DFT results

Crystal & Case & Theory & Remark & 0/-1 CTL with respect to the VBM of Si [eV] \\
\hline
an N vacancy near the interface of Si3N4 on Si(111) & 2.4 Å into the amorphous Si3N4 from interface 1, at a site bonded to 3 Si & TASK & one site in one model; one charge is only metastable; the defect moves or rebonds away from this site; the same calculation in HSE06 missed its lab check & -0.54 \\
O interstitial near the interfaces of ZrO2 on SiO2 on Si(001) & 0.2 Å into the amorphous SiO2 from interface 3, the second interface of SiO2 with ZrO2, bonded to 1 O + 2 Zr at charge 0, bonded to 2 Zr at charge -2 & HISS & one site in one model; a metastable level in HSE06; the defect moves or rebonds away from this site; not converged with the cell's size; its depth differs with its charge; the same calculation in HSE06 missed its lab check & 0.03 \\